Simulation summary

The added Al atom (originally bonded to 5 F) carrying 2 py (py = pyridine) on α-AlF₃(011̄2) carrying one AlF₃ adspecies (1.92 nm² slab cell) was studied in r2SCAN+rVV10 (remark: a state may be metastable; crowded by its periodic images), where its Bader charge of the Al atom equals 2.60 e, its total Bader charge of the ligands equals 0.17 e, its displacement of the Al atom away from the surface equals 0.76 Å, its shortest surface bond of the Al atom equals 1.77 Å and its no. of Al-surface bonds left equals 2.

the fluorine-on-oxygen substitutional defect in In₂O₃ (amorphous) (at the position of a host O atom formerly bound to In (2.04 Å), In (2.05 Å) and In (2.10 Å)) was studied in HSE06 (remark: a learned potential made the glass; not checked against measurements; one site in one model; may include the glass's own relaxation; the ion has left its site, so it's more like an interstitial near a neutral vacancy), where its E_c − ε(+1/-1) equals -0.59 eV.

Within HSE06, Hf₀.₅Zr₀.₅O₂:Ge (polar orthorhombic, Pca2_1) with Ge on 3.12% of cation sites and 3.12% of O sites vacant, the vacancies uncompensated (zero stress, single Zr₁₆Hf₁₅GeO₆₂ SQS, single domain, axis 1 ∥ long axis, axis 3 ∥ P (fluorite reference)) (remark: not checked against measurements) is found to have a C11 of 336 GPa, a C22 of 375 GPa, a C33 of 367 GPa, a C23 of 122 GPa, a C13 of 98 GPa and a C12 of 130 GPa.

adsorption structure of SiHCl₃ on bare, non-hydroxylated α-Al₂O₃(0001) (coverage 0.73 per nm², reacted: split into SiHCl2 (on Al and O) and Cl (on Al), 1 Si-Cl bond opened) was studied in rev-vdW-DF2//r2SCAN+rVV10 (remark: not checked against measurements; other products may be lower), where its adsorption energy of the reacted state relative to the gas-phase molecule (negative if exothermic) equals -2.00 eV.

The tin–fluorine complex (Sn_{Zn}–F_{O}) in zinc monoxide (charge +1, atom: Sn with 3 O at 2.09 to 2.10 Å, part of the defect) was studied in HSE06 ΔSCF on r2SCAN geometries (remark: such values missed their lab check, which had only other elements), where its Sn 3d XPS chemical shift vs. Sn on the Zn site (q = +2) equals -1.86 eV.

Within PBE0-D3(BJ)/SMD//B3LYP-D4 with no outer waters, the aqueous equilibrium [Ce(H2O)8]³⁺ + NO3⁻ ⇌ [Ce(NO3)(H2O)8]²⁺ (ligand, in any protonation state: nitrate) (remark: the same calculation in ωB97M-V/SMD missed its lab check; the method's mean absolute error on like measurements is 8.8 log units) is found to have a log K for binding at 25 °C of 0.0.

Within RPBE//r2SCAN+rVV10, the reaction NH3(g) → NH2* + H* (dissociative adsorption; NH2 goes to the Si atom and H to the C atom) at an atom of a step's edge and the lower terrace's nearest (bare Si and bare C) on otherwise H-passivated 4H-SiC(0001̄) surface with bilayer-high steps (in-plane supercell area 2.62 nm²) (remark: not checked against measurements) is found to have an adsorption energy before reaction, E(adsorbed) − E(separated) of -0.03 eV and a product energy referenced to the separated reactants of -3.23 eV.

Within rev-vdW-DF2//r2SCAN+rVV10, the reaction C2H5S* → C2H5* + S* at a full inhibitor layer of ethanethiol (bound by EtSH → C2H5S* + ½ H2; 6.3 per nm²) on clean (0001) facet of Ru (in-plane cell area 1.57 nm²) (remark: r2SCAN+rVV10 missed its lab check on layers' densities and losses; the products may lie far above their lowest places) is found to have a reaction energy before product desorption of 0.01 eV.

Within transition-state theory on rev-vdW-DF2//r2SCAN+rVV10, tricarbonyl(trimethylenemethane)ruthenium adsorbed on a full inhibitor layer of benzoic acid (bound by PhCOOH + NH2* → C7H5O2* + NH3; 4.3 per nm²), less one molecule per cell, on amorphous Si3N4 with 4.3 NH2 and 4.3 NH per nm² (1.16 nm² cell, gas at 10 Pa) (remark: not checked against measurements; one patch of a glass that a learned potential made; the slab has a lower form; with estimated vibrations) is found to have a log10 θ_eq of the intact molecule at 250 °C, neglecting reactions of -9.8.

Within scalar-relativistic PBE0, an isolated pair of neutral H and N atoms (lowest electronic state found, relative to the separate atoms) (remark: not checked against measurements) is found to have a two-body interaction energy at 0.6 Å separation of 7.457 eV, a two-body interaction energy at 0.7 Å separation of 1.248 eV, a two-body interaction energy at 0.8 Å separation of -1.819 eV and a two-body interaction energy at 0.9 Å separation of -3.199 eV.

the gas-phase reaction Hf(NMe2)3(NiPr2) → HfH(NMe2)3 + iPrN=CMe2 was studied in transition-state theory on ωB97M(2)//PBE0-D3(BJ) (remark: not checked against measurements; the saddle lies below the separated products), where its log10[k∞(200 °C)/s⁻¹] equals -4.7, its log10[k∞(300 °C)/s⁻¹] equals -1.6 and its log10[k∞(400 °C)/s⁻¹] equals 0.6.

Within r2SCAN with HSE06 band edges, substitutional tungsten on the tantalum site in B-ditantalum pentoxide (C2/c, #15) is found to have a max. stable charge state q of 1 e.

Vacancy-mediated migration of ruthenium in hexagonal zirconium boride (P6/mmm, #191) (Zr sublattice, paired with V_Zr, rich limits at the elemental references or the onset of spontaneous vacancy formation, other compounds not considered) was studied in RPBE on r2SCAN geometries (remark: the same calculation in r2SCAN missed its lab check; may not be converged with the cell's size; an upper bound; diffusion in real samples may be far faster), where its Zr-rich activation energy for diffusion via equilibrium vacancies equals 9.32 eV and its B-rich activation energy for diffusion via equilibrium vacancies equals 6.33 eV.

GaN (wurtzite), Sc content 50% of cation sites (zero stress, one Ga₂₄Sc₂₄N₄₈ special quasirandom structure (SQS)) was studied in r2SCAN+rVV10, where its V/N_cation equals 25.26 Å3, its axial ratio equals 1.507 and its u_avg (wurtzite internal parameter) equals 0.3997.

Within LAK on r2SCAN geometries, an O atom (bonded to 1 In, 1 Ga and 1 Zn; 2.84 Å from the defect) at an O vacancy holding one H (charge -1; as H on metal; the missing O was bonded to 3 In and 1 Zn; nearest metals Zn at 1.5 Å, Zn at 1.7 Å, Zn at 1.8 Å, Zn at 2.4 Å and Zn at 3.2 Å) in amorphous InGaZnO₄ (remark: such values missed their lab check; a learned potential made the glass; metals trap two of the electrons, and in HSE06 such forms are almost never as stable as charge +1; includes a lasting rearrangement of the glass) is found to have a ¹⁷O NMR quadrupolar coupling parameter C_Q of -3.56 MHz.

A Cl atom (in ClH2Si; bonded to Si, and to Ta of the surface) of reacted SiH2Cl2 (split into ClH2Si (on Ta) and Cl (on Ta)) on bare cubic TaN(100), distorted (coverage 0.65 per nm²) was studied in r2SCAN ΔSCF on r2SCAN+rVV10 geometries (remark: its lab check passed, but had no case like this; the thin slab distorts; the surface is metastable, as it has a lower form; the slab is probably too thin, so it may be 0.4 eV off; other products may be lower), where its Cl 2p3/2 core-level binding energy relative to E_F (calibrated against one experimental peak) equals 200.10 eV.

Within r2SCAN+rVV10, O2 adsorbed on bare GaN(10-10) (coverage 1.01 per nm², intact) (remark: not checked against measurements) is found to have an adsorption energy, defined as E(adsorbate/surface) − E(surface) − E(free adsorbate) of -0.68 eV.

the gas-phase dissociation SiH3Ph → SiH2Ph + H was studied in PBE0-D3(BJ)//ωB97X-D3(BJ) (remark: not checked against measurements), where its BDE(0 K) equals 3.62 eV.

Within HSE06, the yttrium–oxygen complex (Y_{Al}–O_{N}) in aluminium nitride (most favourable atomic arrangement for each defect charge) (remark: not checked against measurements) is found to have a lowest of the three principal elastic dipole components, charge +1, Fermi level pinned to the VBM (positive = lattice dilation) of 11.1 eV, a second-largest principal value of the elastic dipole tensor P_ij at q = +1 with the Fermi level at the valence band edge (positive sign for expansion) of 13.8 eV and a maximum principal elastic dipole, charge +1, E_F − E_VBM = 0 (positive for expansion) of 17.5 eV.

Within a collision-limit estimate on ωB97M-V//PBE0-D3(BJ), the gas-phase reaction TiCl3(OCH2CF3) → TiCl3 + OCH2CF3 (remark: not checked against measurements; unsure, as CCSD(T) disagrees) is found to have a maximum possible log10 k∞ at 200 °C, k∞ in s⁻¹ of -21.2, a maximum possible log10 k∞ at 300 °C, k∞ in s⁻¹ of -14.2 and a maximum possible log10 k∞ at 400 °C, k∞ in s⁻¹ of -9.2.

the reactant complex (RC) of the silylation ScBr₃(g) + Si₂H₆(g) → Sc(SiH₃)Br₂(g) + SiH₃Br(g) (2S+1 = 1) was studied in ωB97X-D3(BJ), where its scissile Sc–Br bond distance equals 2.44 Å, its Sc-Br MBO (bond broken on reaction) equals 1.01, its d(Si–Si) of the breaking bond equals 2.33 Å, its bond order (Mayer) of the cleaving Si–Si bond equals 0.93, its Sc–Si distance (bond formed in the reaction) equals 2.89 Å and its bond order (Mayer) of the Sc–Si bond formed on going from reactants to products equals 0.29.

Within optB88-vdW//rev-vdW-DF2, the surface reaction COH_ads → CO_ads + H_ads on single-crystal Ir(211) (remark: not checked against measurements) is found to have a reaction energy for separately adsorbed reactants and products of -1.18 eV.

The reaction AcOH → OAc* + H* (by O-H scission; AcOH = acetic acid) on clean (110) facet of W (lateral cell area 1.13 nm², under 10 Pa of gas) was studied in transition-state theory on rev-vdW-DF2//r2SCAN+rVV10 (remark: this method missed its lab check on sticking probabilities; the adsorbed molecule has a nearly broken bond; with estimated vibrations), where its log10 of the site-normalised net rate (s⁻¹) at 150 °C, parallel reactions not considered equals 4.5, its log10 of the site-normalised net rate (s⁻¹) at 250 °C, parallel reactions not considered equals 4.5, its log10 of the site-normalised net rate (s⁻¹) at 350 °C, parallel reactions not considered equals 4.4 and its log10 of the site-normalised net rate (s⁻¹) at 450 °C, parallel reactions not considered equals 4.4.

Within HISS, Al substituting for Ga, with H added, near the a-SiO₂/a-InGaZnO₄ interface (at a depth of 0.3 Å in amorphous InGaZnO₄ from interface 1) (remark: one site in one model; not checked against measurements) is found to have an energy change on passivation, atoms exchanged with H₂ molecules, Fermi level at midgap of amorphous InGaZnO₄ (negative if exothermic) of -2.26 eV.